Calculated properties

PBEsol gives GeSi₂O₆ (C222, no. 21) (remark: doubtful) a harmonic mean of the directional hole effective masses of 3.008 m0.

PBE predicts that ordered Mg₀.₃₇₅Cd₀.₃₇₅Zn₀.₂₅S (C2/m, no. 12) (at 1.5 GPa) has a harmonic mean of the directional hole effective masses of 0.543 m0.